First-principles data

crystal  system  theory  remark  result
reaction Al(EtCp)Cl* → AlCl* + (EtCp)* on Al/Ir-terminated IrAl(110)  -  optB88-vdW//rev-vdW-DF2  the same calculation in rev-vdW-DF2 missed its lab check  forward activation barrier from the adsorbed reactant 0.20 eV
germanium diffusion in bulk face-centered cubic aluminum  -  r²SCAN  this method missed its lab check  relative energy of substitutional Ge, referenced to the most stable Ge state there 0.00 eV; energy of substitutional Ge paired with an Al-site vacancy, relative to the lowest-energy Ge state there 0.58 eV
glassy SiO2  reaction Si-O + H2 → Si-H + H-O of one molecule with one Si-O bond, single site chosen for a low-energy product: bond length 1.64 Å, Si under attack with 4 O neighbors, departing O with 2 Si neighbors and a bond angle of 157°  r2SCAN+rVV10  this method missed its lab check on reaction energies; a learned potential made the glass  Gibbs energy of reaction ΔrG (25 °C, all partial pressures 1 bar) 0.80 eV; Gibbs energy of reaction ΔrG (400 °C, all partial pressures 1 bar) 1.24 eV; Gibbs energy of reaction ΔrG (900 °C, all partial pressures 1 bar) 1.82 eV
(Al, V) co-doped monoclinic HfO2 (P21/c) with 6.25% Al and 6.25% V on the cation sites  fully relaxed, single Hf28Al2V2O64 SQS  LDA  -  mean static dielectric constant at fixed strain 24.5; smallest principal component of the clamped static dielectric tensor 16.0; ε2^S (static, ε1^S ≤ ε2^S ≤ ε3^S, principal values) 24.2; largest principal static relative permittivity ε^S 33.3
the gas-phase reaction SbMe2(NCO) → SbMe2 + NCO  -  CCSD(T)//PBE0-D3(BJ)  not checked against measurements  bond dissociation enthalpy (BDE) at 298 K 340.4 kJ mol⁻¹
fluorinated monoclinic HfO2(-111) surface at a F coverage of 18.3 nm⁻²  reaction HfBr2* + 2 F* → Hf vacancy + HfF2Br2(g) at a top Hf atom (originally bonded to already come out onto the surface, 6.3 Å from its site, and has 6 F), on a reconstructed surface, cell area 1.31 nm²  HSE06-D3(BJ)//r2SCAN+rVV10  not checked against measurements; the surface has many rebuilt forms, and lower ones may exist; the surface is metastable, as it has a lower form  energy cost of releasing the etch product from the surface into the gas phase 2.85 eV
non-crystalline HfO2 with 6.7 surface OH groups per square nanometer  reaction O-H* + Hf(OtBu)4 → O-Hf(OtBu)3* + tBuOH (Hf(OtBu)4 = tetrakis(tert-butoxo)hafnium) at a full inhibitor layer of butylphosphonic acid (bound by BuPO3H2 + OH* → PC4H10O3* + H2O; 3.3 per nm²), 1.19 nm² supercell, gas pressure 10 Pa  transition-state theory on r2SCAN+rVV10  not checked against measurements; crowded by its periodic images; from a constrained structure, not a true saddle; one patch of a glass that a learned potential made; other bonds change too; the final products' energy is unknown; with estimated vibrations  common logarithm of the net per-site reaction rate in s⁻¹ at 150 °C, competition from other reactions ignored -78.2; common logarithm of the net per-site reaction rate in s⁻¹ at 250 °C, competition from other reactions ignored -64.9; common logarithm of the net per-site reaction rate in s⁻¹ at 350 °C, competition from other reactions ignored -55.8
1,3-dimethylimidazol-2-ylidene adsorbed on amorphous Al2O3 with 7.2 OH per nm²  molecularly adsorbed at 0.90 per nm²  RPBE-D3//r2SCAN+rVV10  not checked against measurements; one small patch, and a learned potential made the glass; the surface is metastable, as it has a lower form  adsorption energy (negative if bound) -1.90 eV